{"compound": "W(001)/o-Hf0.5Zr0.5O2/W(001) capacitor with an excess of 6.0 O/nm²", "system": "added Si atom (bonded to 4 O at 1.60 to 1.70 Å; 3.5 Å into the orthorhombic Hf0.5Zr0.5O2 from the electrode's outer plane that the polarization points towards) at Si on Zr's site (3.5 Å into the orthorhombic Hf0.5Zr0.5O2 from the electrode's outer plane that the polarization points towards) in a stack", "method": "LAK ΔSCF on r2SCAN geometries", "remark": "atoms' shifts narrowly missed their lab check; one small model of the interface; the stack has a lower, rebuilt form; atoms move off their sites; the oxide's binding energies are probably too high", "core-level Si 2p binding energy (from the Fermi level, calibrated to one measured line) [eV]": 103.54}